Calculated properties

1. B2 PdAl [Pm-3m]: PBE (remark: doubtful: the run may have ended in a false, metastable or unconverged electronic or spin state) D(E) averaged from about 0.2 eV below to about 0.2 eV above E_F 0.469 states/eV per atom, Fermi velocity averaged over the Fermi surface 5.870 10⁵ m/s
2. LaTe3 [Cmcm], sheet, 2 layers: PBE+D3 (remark: doubtful) D(E) averaged from about 0.2 eV below to about 0.2 eV above E_F 0.278 states/eV per atom